Q: What does LC-ωPBE-D3(BJ)/SMD//B3LYP-D4 with no outer waters give for the aqueous conversion of [Bi(C2H4NO2)(OH)(H2O)3]⁺ (pentagonal pyramidal, singlet, ligand bound by 1 amine N and 1 carboxyl O) to [Bi(C2H4NO2)(OH)(H2O)]⁺ (seesaw, singlet, ligand bound by 1 amine N and 1 carboxyl O) (balanced by liquid water; ligand, in any protonation state: glycinate) (remark: not checked against measurements)?
A: The ΔG° at 25 °C is -6.4 kJ/mol.

Task: estimate the rev-vdW-DF2 result for SiFI3 adsorbed on the Si-terminated HfSi(210) surface (b < c < a) (remark: this method missed its lab check on binding energies; an adsorbate has partly split; some starts fell apart, so it may be short-lived).
Answer: harmonic Gibbs free energy of adsorption at 10 Pa and 200 °C -1.47 eV, harmonic Gibbs free energy of adsorption at 10 Pa and 300 °C -1.22 eV and harmonic Gibbs free energy of adsorption at 10 Pa and 400 °C -0.97 eV